compound; space group; system; method; remark; total energy with respect to the ferromagnetically initialised solution [meV per Fe atom]
Fe3N2; I4/mmm; spins alternating (110) planes; vdW-DF; doubtful: it includes the strain energy of another functional's geometry; 38.43